{"formula": "La6CoIn2", "sg": "C2/m", "xc": "r2SCAN", "magnitude of the In quadrupole coupling constant [MHz]": 7.15, "highest-frequency In NQR line [MHz]": 1.19}
{"formula": "Cs2KGa9", "sg": "I-4m2, #119", "xc": "r2SCAN", "magnitude of the K quadrupole coupling constant [MHz]": 2.20, "highest-frequency K NQR line [MHz]": 1.10}
{"formula": "Cs5U2S4ICl8", "sg": "Immm, #71", "xc": "r2SCAN+rVV10", "magnitude of the I quadrupole coupling constant [MHz]": 11.3, "highest-frequency I NQR line [MHz]": 3.28}
{"formula": "MgAu2In", "sg": "P2/m", "xc": "r2SCAN", "magnitude of the In quadrupole coupling constant [MHz]": 120, "highest-frequency In NQR line [MHz]": 20.1}
{"formula": "Sc3NiCu2Zn3", "sg": "P-62m, #189", "xc": "r2SCAN", "magnitude of the Ni quadrupole coupling constant [MHz]": 1.73, "highest-frequency Ni NQR line [MHz]": 0.866, "zz component of the Cu electric-field-gradient tensor in its principal axis system [×10²¹ V/m²]": 2.33, "η_Q(Cu)": 0.00, "magnitude of the Cu quadrupole coupling constant [MHz]": 12.4, "highest-frequency Cu NQR line [MHz]": 6.20}
{"formula": "ScNi2Zn4", "sg": "I4/mmm", "xc": "r2SCAN", "magnitude of the Ni quadrupole coupling constant [MHz]": 14.7, "highest-frequency Ni NQR line [MHz]": 7.33, "zz component of the Zn electric-field-gradient tensor in its principal axis system [×10²¹ V/m²]": -4.07, "η_Q(Zn)": 0.56, "magnitude of the Zn quadrupole coupling constant [MHz]": 12.0, "highest-frequency Zn NQR line [MHz]": 3.42}
{"formula": "Cs2MnNpO6", "sg": "I4/mmm, #139", "xc": "r2SCAN+U", "magnitude of the Mn quadrupole coupling constant [MHz]": 85.9, "highest-frequency Mn NQR line [MHz]": 25.8}
{"formula": "BaAu2In", "sg": "Pnma, #62", "xc": "r2SCAN", "magnitude of the In quadrupole coupling constant [MHz]": 178, "highest-frequency In NQR line [MHz]": 29.7}
{"formula": "Cs2BeGeTe4", "sg": "Fddd, #70", "xc": "r2SCAN+rVV10", "magnitude of the Be quadrupole coupling constant [MHz]": 0.050, "highest-frequency Be NQR line [MHz]": 0.026, "zz component of the Ge electric-field-gradient tensor in its principal axis system [×10²¹ V/m²]": -1.08, "η_Q(Ge)": 0.47, "magnitude of the Ge quadrupole coupling constant [MHz]": 5.11, "highest-frequency Ge NQR line [MHz]": 0.836}
{"formula": "Sc4Ir2ZnGa", "sg": "R-3m, #166", "xc": "r2SCAN", "magnitude of the Ga quadrupole coupling constant [MHz]": 0.357, "highest-frequency Ga NQR line [MHz]": 0.178}
{"formula": "BiVS2", "sg": "P-1, #2", "xc": "r2SCAN", "magnitude of the V quadrupole coupling constant [MHz]": 6.57, "highest-frequency V NQR line [MHz]": 1.39}
{"formula": "InSb2Te4", "sg": "Cmcm, #63", "xc": "r2SCAN+rVV10", "magnitude of the Sb quadrupole coupling constant [MHz]": 61.7, "highest-frequency Sb NQR line [MHz]": 18.5}
{"formula": "Au8In2Ge", "sg": "Immm, #71", "xc": "r2SCAN", "magnitude of the Ge quadrupole coupling constant [MHz]": 24.6, "highest-frequency Ge NQR line [MHz]": 4.10}
{"formula": "Co3NiAs12", "sg": "R-3, #148", "xc": "r2SCAN", "magnitude of the Ni quadrupole coupling constant [MHz]": 7.50, "highest-frequency Ni NQR line [MHz]": 3.75}
{"formula": "ScZr2Ni9", "sg": "R-3m, #166", "xc": "r2SCAN", "magnitude of the Zr quadrupole coupling constant [MHz]": 7.87, "highest-frequency Zr NQR line [MHz]": 2.36}
{"formula": "Ti8InSb2", "sg": "C2/m", "xc": "r2SCAN", "magnitude of the Sb quadrupole coupling constant [MHz]": 54.0, "highest-frequency Sb NQR line [MHz]": 15.9}
{"formula": "Li3VO4·6H2O", "sg": "R3", "xc": "r2SCAN", "magnitude of the V quadrupole coupling constant [MHz]": 1.05, "highest-frequency V NQR line [MHz]": 0.224}
{"formula": "CaNiAl5", "sg": "P4/mmm, #123", "xc": "r2SCAN", "magnitude of the Ni quadrupole coupling constant [MHz]": 2.90, "highest-frequency Ni NQR line [MHz]": 1.45}
{"formula": "ZrTi2C2", "sg": "R-3m, #166", "xc": "r2SCAN", "magnitude of the Ti quadrupole coupling constant [MHz]": 10.5, "highest-frequency Ti NQR line [MHz]": 2.24, "zz component of the C electric-field-gradient tensor in its principal axis system [×10²¹ V/m²]": 0.40, "η_Q(C)": 0.00}
{"formula": "CaMgCu2Ge2", "sg": "P-3m1, #164", "xc": "r2SCAN", "magnitude of the Mg quadrupole coupling constant [MHz]": 2.26, "highest-frequency Mg NQR line [MHz]": 0.679, "zz component of the Cu electric-field-gradient tensor in its principal axis system [×10²¹ V/m²]": 3.72, "η_Q(Cu)": 0.00, "magnitude of the Cu quadrupole coupling constant [MHz]": 19.8, "highest-frequency Cu NQR line [MHz]": 9.90}
{"formula": "Tutton salt K2Ni(SO4)2·6H2O", "xc": "r2SCAN+U", "magnitude of the Ni quadrupole coupling constant [MHz]": 13.2, "highest-frequency Ni NQR line [MHz]": 6.69, "zz component of the S electric-field-gradient tensor in its principal axis system [×10²¹ V/m²]": -0.68, "η_Q(S)": 0.58, "magnitude of the S quadrupole coupling constant [MHz]": 1.14, "highest-frequency S NQR line [MHz]": 0.603}
{"formula": "MgCu2Zn6", "sg": "Immm", "xc": "r2SCAN", "magnitude of the Cu quadrupole coupling constant [MHz]": 2.48, "highest-frequency Cu NQR line [MHz]": 1.26}
{"formula": "CaMgRh", "sg": "P-62m", "xc": "r2SCAN", "magnitude of the Mg quadrupole coupling constant [MHz]": 3.81, "highest-frequency Mg NQR line [MHz]": 1.14}
{"formula": "LaCu2Zn", "sg": "R-3m", "xc": "r2SCAN", "magnitude of the Cu quadrupole coupling constant [MHz]": 42.5, "highest-frequency Cu NQR line [MHz]": 21.2, "zz component of the Zn electric-field-gradient tensor in its principal axis system [×10²¹ V/m²]": 8.29, "η_Q(Zn)": 0.00, "magnitude of the Zn quadrupole coupling constant [MHz]": 24.5, "highest-frequency Zn NQR line [MHz]": 7.34}
{"formula": "Y2Rh3Ga", "sg": "R-3m, #166", "xc": "r2SCAN", "magnitude of the Ga quadrupole coupling constant [MHz]": 34.5, "highest-frequency Ga NQR line [MHz]": 17.2}
{"formula": "VFeRu", "sg": "P-3m1, #164", "xc": "r2SCAN", "magnitude of the Ru quadrupole coupling constant [MHz]": 27.8, "highest-frequency Ru NQR line [MHz]": 8.35}
{"formula": "LiHCl2", "sg": "Cm", "xc": "r2SCAN+rVV10", "magnitude of the H quadrupole coupling constant [MHz]": 0.131, "highest-frequency H NQR line [MHz]": 0.099}
{"formula": "Mo2IrB2", "sg": "P4/mbm, #127", "xc": "r2SCAN", "magnitude of the B quadrupole coupling constant [MHz]": 0.187, "highest-frequency B NQR line [MHz]": 0.104}
{"formula": "SrIrGe", "sg": "P-6m2", "xc": "r2SCAN", "magnitude of the Ge quadrupole coupling constant [MHz]": 56.5, "highest-frequency Ge NQR line [MHz]": 9.42}
{"formula": "SmTiGe", "sg": "I4/mmm, #139", "xc": "r2SCAN", "magnitude of the Ge quadrupole coupling constant [MHz]": 1.69, "highest-frequency Ge NQR line [MHz]": 0.282}
{"formula": "CaVSeO6", "sg": "P-31c, #163", "xc": "r2SCAN", "magnitude of the V quadrupole coupling constant [MHz]": 9.37, "highest-frequency V NQR line [MHz]": 1.98, "zz component of the Se electric-field-gradient tensor in its principal axis system [×10²¹ V/m²]": -1.20, "η_Q(Se)": 0.75, "zz component of the O electric-field-gradient tensor in its principal axis system [×10²¹ V/m²]": 12.5, "η_Q(O)": 0.35}
{"formula": "BaCu4Al8", "sg": "I4/mmm, #139", "xc": "r2SCAN", "magnitude of the Cu quadrupole coupling constant [MHz]": 11.2, "highest-frequency Cu NQR line [MHz]": 5.98}